TiN [Fm-3m], under a constant hydrostatic pressure of 4 GPa, in tension along [111], other stresses relaxed, stress and strain counted from the hydrostatic state / r²SCAN (remark: past the first instability in r2SCAN) / volume change (at 47.5% tensile strain): 32.4 %
Si (elemental silicon) [Fd-3m], ordered substitutional alloy with Se occupying 1/16 of the Si sites, F-43m Si15Se cell, zero net charge, (111)[11-2] shear deformation with all other strains free to relax / r²SCAN / volume change (at 1.4% shear strain): 0.0 % / volume change (at 3.5% shear strain): 0.0 % / volume change (at 7% shear strain): -0.2 % / volume change (at 10.5% shear strain): -0.4 % / volume change (at 14% shear strain): -0.7 % / volume change (at 17.5% shear strain): -1.1 %
AlN (aluminium nitride) [P63mc], WZ, [10-11] tension, other σ_ij = 0 / r²SCAN / volume change (at 1% tensile strain): 0.5 % / volume change (at 2.5% tensile strain): 1.3 % / volume change (at 5% tensile strain): 2.7 % / volume change (at 7.5% tensile strain): 4.0 % / volume change (at 10% tensile strain): 5.3 % / volume change (at 12.5% tensile strain): 6.7 %
Al [Fm-3m], in tension along [211], other stresses relaxed / r²SCAN (remark: past the first instability in r2SCAN) / volume change (at 15% tensile strain): 7.6 % / volume change (at 17.5% tensile strain): 8.8 % / volume change (at 20% tensile strain): 9.9 % / volume change (at 22.5% tensile strain): 11.0 %
GaN (gallium(III) nitride) [P63mc], WZ phase, relaxed shear along [1-100] on (0001), constant P = −2 GPa, τ and γ referenced to the hydrostatic state / r²SCAN / volume change (at 35.9% shear strain): -3.0 %
TaN (tantalum mononitride) [P-6m2], WC prototype, relaxed (0001)[1-100] shear at constant hydrostatic pressure P = −2 GPa, stress and strain referenced to the unsheared state at that pressure / r²SCAN / volume change (at 15.8% shear strain): 2.1 % / volume change (at 17.5% shear strain): 2.5 % / volume change (at 21% shear strain): 3.6 %
NiAl (nickel monoaluminide) [Pm-3m], uniaxial deformation normal to the (111) planes, Poisson effect suppressed / r²SCAN (remark: past the first instability in r2SCAN) / volume change (at 15% tensile strain): 15.0 % / volume change (at 18% tensile strain): 18.0 % / volume change (at 21% tensile strain): 21.0 % / volume change (at 24% tensile strain): 24.0 % / volume change (at 27% tensile strain): 27.0 % / volume change (at 30% tensile strain): 30.0 %
GaAs (gallium(III) arsenide) [F-43m], (111) biaxial tension, equal in-plane strains, zero out-of-plane normal stress / r²SCAN / volume change (at 0.8% biaxial strain): 1.3 % / volume change (at 2% biaxial strain): 3.2 % / volume change (at 4% biaxial strain): 6.5 % / volume change (at 6% biaxial strain): 9.9 % / volume change (at 8% biaxial strain): 13.2 % / volume change (at 10% biaxial strain): 16.8 %